Calculated properties

GeO2 on Ge(001), interstitial H (charge -1; 3.9 Å into the amorphous GeO2 from the interface; nearest its centre are H at 0.0 Å, H at 0.7 Å and O at 2.5 Å) in a stack by PBEsol on HSE06 geometries (remark: atoms' shifts narrowly missed their lab check; one small model of the interface; a bond of the stack has broken) => change in initial-state O 1s binding energy caused by the defect at one atom 2.5 Å from its centre -0.02 eV, change in initial-state O 1s binding energy caused by the defect at one atom 2.6 Å from its centre -0.14 eV, change in initial-state O 1s binding energy caused by the defect at one atom 2.9 Å from its centre -0.14 eV, change in initial-state O 1s binding energy caused by the defect at one atom 3.0 Å from its centre -0.07 eV, change in initial-state O 1s binding energy caused by the defect at one atom 3.1 Å from its centre -0.30 eV, change in initial-state O 1s binding energy caused by the defect at one atom 3.2 Å from its centre -0.14 eV
Al2O3 film on the Si(001) substrate, Si dangling bond (backed by two Si and one O) with P in place of the Si (charge -1; spin moment 1 μB; 0.8 Å into the Si from the interface; nearest its centre are P at 0.0 Å, Si at 2.2 Å and Si at 2.2 Å) in a stack by PBEsol on HSE06 geometries (remark: atoms' shifts narrowly missed their lab check; one small model of the interface; includes a wider rearrangement of the stack) => initial-state O 1s core-electron binding energy shift (ΔCEBE) induced by the defect on one atom lying 4.0 Å from its centre, the lower in value of 2 classes at that radius -0.61 eV, change in O 1s binding energy on introducing the defect (initial-state model, single atom, higher in value of 2 kinds of site 4.0 Å from the defect centre) -0.11 eV
SiO2 film on the Si(111) substrate, interstitial H (charge +1; 1.4 Å into the amorphous SiO2 from the interface; nearest its centre are H at 0.0 Å, O at 1.0 Å and O at 1.8 Å) in a stack by PBEsol on HSE06 geometries (remark: atoms' shifts narrowly missed their lab check; one small model of the interface) => change in initial-state O 1s binding energy caused by the defect at one atom 3.6 Å from its centre 0.40 eV, initial-state Si 2p core-electron binding energy shift (ΔCEBE) induced by the defect on one atom lying 3.7 Å from its centre, the lower in value of 2 classes at that radius 0.42 eV, change in Si 2p binding energy on introducing the defect (initial-state model, single atom, higher in value of 2 kinds of site 3.7 Å from the defect centre) 0.54 eV
a-SiO2 on a-InGaZnO4, interstitial O (charge -2; 1.6 Å into the amorphous SiO2 from the interface; nearest its centre are O at 0.0 Å, Si at 1.6 Å and Si at 1.7 Å) in a stack by PBEsol on HSE06 geometries (remark: atoms' shifts narrowly missed their lab check; one small model of the interface; includes a wider rearrangement of the stack; atoms move off their sites) => initial-state O 1s core-level shift (CLS) in binding energy due to the defect for a single atom at 3.4 Å from its centre (2nd highest in value of 3 inequivalent sites there) -0.73 eV, defect-induced initial-state O 1s binding-energy shift for one atom 3.4 Å from the defect center (highest value among 3 site types at that distance) -0.52 eV, change in initial-state Si 2p binding energy caused by the defect at one atom 3.4 Å from its centre -0.44 eV, change in initial-state Zn 2p binding energy caused by the defect at one atom 3.5 Å from its centre -0.74 eV
Al2O3 on GaN(0001), interstitial H (charge -1; 4.2 Å into the amorphous Al2O3 from the interface at the Ga face (0001) of GaN; nearest its centre are H at 0.0 Å, Al at 1.6 Å and Al at 2.1 Å) in a stack by PBEsol on HSE06 geometries (remark: atoms' shifts narrowly missed their lab check; one small model of the interface; the glass has partly ordered) => change in initial-state O 1s binding energy caused by the defect at one atom 3.0 Å from its centre -0.44 eV, change in initial-state Al 2p binding energy caused by the defect at one atom 3.1 Å from its centre -0.45 eV, change in initial-state O 1s binding energy caused by the defect at one atom 3.2 Å from its centre -0.39 eV, change in initial-state O 1s binding energy caused by the defect at one atom 3.3 Å from its centre -0.28 eV
m-HfO2(001) on a-SiO2, O vacancy (charge +2; 6.2 Å into the amorphous SiO2 from the interface; nearest its centre are O at 2.1 Å, O at 2.1 Å and O at 2.2 Å) in a stack by PBEsol on HSE06 geometries (remark: atoms' shifts narrowly missed their lab check; one small model of the interface; includes a wider rearrangement of the stack; not converged with the cell's size) => change in initial-state O 1s binding energy caused by the defect at one atom 2.6 Å from its centre 0.32 eV, change in initial-state O 1s binding energy caused by the defect at one atom 2.9 Å from its centre 1.18 eV, change in initial-state Si 2p binding energy caused by the defect at one atom 3.1 Å from its centre 0.58 eV, change in initial-state O 1s binding energy caused by the defect at one atom 3.1 Å from its centre 0.79 eV, change in initial-state Si 2p binding energy caused by the defect at one atom 3.2 Å from its centre 1.03 eV, change in initial-state Si 2p binding energy caused by the defect at one atom 3.4 Å from its centre 0.28 eV
a-Al2O3 on a-InGaZn4O7, O vacancy with added N (charge +2; spin moment 1 μB; 0.6 Å into the amorphous InGaZn4O7 from the interface; nearest its centre are N at 0.0 Å, O at 1.3 Å and Ga at 1.9 Å) in a stack by PBEsol on HSE06 geometries (remark: atoms' shifts narrowly missed their lab check; one small model of the interface; includes a wider rearrangement of the stack) => initial-state O 1s core-level shift (CLS) in binding energy due to the defect for a single atom at 3.0 Å from its centre (2nd highest in value of 3 inequivalent sites there) 0.05 eV, defect-induced initial-state O 1s binding-energy shift for one atom 3.0 Å from the defect center (highest value among 3 site types at that distance) 0.28 eV, change in initial-state O 1s binding energy caused by the defect at one atom 3.1 Å from its centre 0.30 eV, change in initial-state Ga 2p binding energy caused by the defect at one atom 3.2 Å from its centre 0.19 eV, initial-state O 1s core-electron binding energy shift (ΔCEBE) induced by the defect on one atom lying 3.3 Å from its centre, the lower in value of 2 classes at that radius 0.17 eV, change in O 1s binding energy on introducing the defect (initial-state model, single atom, higher in value of 2 kinds of site 3.3 Å from the defect centre) 0.46 eV
In-terminated InP(001)/HfO2 heterostructure, interstitial H (charge +1; at the interface; nearest its centre are H at 0.0 Å, O at 1.0 Å and In at 2.6 Å) in a stack by PBEsol on HSE06 geometries (remark: atoms' shifts narrowly missed their lab check; one small model of the interface) => change in initial-state O 1s binding energy caused by the defect at one atom 1.0 Å from its centre 1.37 eV, initial-state ΔBE(In 3d) due to the defect (avg. of 2 atoms, 2.6 Å from defect center) 0.37 eV, change in initial-state O 1s binding energy caused by the defect at one atom 2.7 Å from its centre 0.18 eV, change in initial-state Hf 4f binding energy caused by the defect at one atom 2.9 Å from its centre 0.25 eV, change in initial-state P 2p binding energy caused by the defect at one atom 2.9 Å from its centre 0.20 eV, change in initial-state O 1s binding energy caused by the defect at one atom 2.9 Å from its centre 0.19 eV
SiO2/strained-Si0.75Ge0.25(110) (in-plane lattice constant of Si), Si dangling bond (backed by three O) with B in place of the Si (charge 0; 4.1 Å into the amorphous SiO2 from the interface; nearest its centre are B at 0.0 Å, O at 1.4 Å and O at 1.4 Å) in a stack by PBEsol on HSE06 geometries (remark: atoms' shifts narrowly missed their lab check; one small model of the interface) => initial-state O 1s core-electron binding energy shift (ΔCEBE) induced by the defect on one atom lying 1.4 Å from its centre, the lower in value of 2 classes at that radius 0.09 eV, defect-induced initial-state O 1s binding-energy shift averaged over 2 atoms 1.4 Å from the defect center (higher-valued of 2 site types at that distance) 0.16 eV, change in initial-state Si 2p binding energy caused by the defect at one atom 2.7 Å from its centre 0.07 eV, change in initial-state Si 2p binding energy caused by the defect at one atom 2.8 Å from its centre 0.08 eV, change in initial-state Si 2p binding energy caused by the defect at one atom 2.9 Å from its centre 0.03 eV, initial-state ΔBE(O 1s) due to the defect (avg. of 2 atoms, 3.3 Å from defect center) 0.01 eV
monoclinic HfO2(010) between TiN(001) electrodes with 7.5 more O per nm², O vacancy (4.1 Å into the monoclinic HfO2(010) from the electrode's outer plane; nearest its centre are O at 0.2 Å, Hf at 2.0 Å and Hf at 2.0 Å) in a stack by PBEsol on r2SCAN geometries (remark: atoms' shifts narrowly missed their lab check; one small model of the interface; includes a wider rearrangement of the stack; atoms move off their sites; the defect has rebonded away from its first site; a lower structure may be missing) => change in initial-state O 1s binding energy caused by the defect at one atom 2.6 Å from its centre 0.08 eV, change in initial-state O 1s binding energy caused by the defect at one atom 2.8 Å from its centre -0.05 eV, change in initial-state O 1s binding energy caused by the defect at one atom 2.9 Å from its centre -0.04 eV, initial-state O 1s core-electron binding energy shift (ΔCEBE) induced by the defect on one atom lying 3.0 Å from its centre, the lower in value of 2 classes at that radius -0.05 eV, change in O 1s binding energy on introducing the defect (initial-state model, single atom, higher in value of 2 kinds of site 3.0 Å from the defect centre) 0.15 eV, change in initial-state O 1s binding energy caused by the defect at one atom 3.3 Å from its centre -0.02 eV
amorphous Al2O3 on amorphous InGa3Zn2O8, O vacancy (charge 0; 0.2 Å into the amorphous InGa3Zn2O8 from the interface; nearest its centre are Ga at 1.4 Å, Zn at 1.9 Å and O at 2.0 Å) in a stack by PBEsol on HSE06 geometries (remark: atoms' shifts narrowly missed their lab check; one small model of the interface) => initial-state O 1s core-electron binding energy shift (ΔCEBE) induced by the defect on one atom lying 3.3 Å from its centre, the lower in value of 2 classes at that radius -0.29 eV, change in O 1s binding energy on introducing the defect (initial-state model, single atom, higher in value of 2 kinds of site 3.3 Å from the defect centre) -0.11 eV, change in initial-state O 1s binding energy caused by the defect at one atom 3.5 Å from its centre 0.06 eV, change in initial-state Ga 2p binding energy caused by the defect at one atom 3.7 Å from its centre -0.01 eV, change in initial-state In 3d binding energy caused by the defect at one atom 3.8 Å from its centre 0.27 eV
TiN(001)/a-ZrO2/TiN(001) stack with 5.2 extra O atoms per nm², O vacancy (4.1 Å into the amorphous ZrO2 from the electrode's outer plane; nearest its centre are O at 1.4 Å, Zr at 1.7 Å and O at 1.9 Å) in a stack by PBEsol on r2SCAN geometries (remark: atoms' shifts narrowly missed their lab check; one small model of the interface; includes a wider rearrangement of the stack; atoms move off their sites; a lower structure may be missing) => initial-state O 1s core-electron binding energy shift (ΔCEBE) induced by the defect on one atom lying 2.6 Å from its centre, the lower in value of 2 classes at that radius 0.03 eV, change in O 1s binding energy on introducing the defect (initial-state model, single atom, higher in value of 2 kinds of site 2.6 Å from the defect centre) 0.13 eV, change in initial-state O 1s binding energy caused by the defect at one atom 3.0 Å from its centre -0.21 eV, initial-state O 1s core-electron binding energy shift (ΔCEBE) induced by the defect on one atom lying 3.1 Å from its centre, the lower in value of 2 classes at that radius -0.02 eV, change in O 1s binding energy on introducing the defect (initial-state model, single atom, higher in value of 2 kinds of site 3.1 Å from the defect centre) 0.09 eV, change in initial-state O 1s binding energy caused by the defect at one atom 3.2 Å from its centre -0.04 eV